Computed values

With r2SCAN+rVV10, we obtain for Te-doped orthorhombic Pbcn Hf0.5Zr0.5O2 with 3.12% of cation sites doped (fully relaxed, single Zr16Hf15TeO64 SQS) a mean q_B(Te) of 2.50 e, a mean q_B(Hf) of 2.74 e, a mean q_B(Zr) of 2.70 e and a mean q_B(O) of -1.36 e.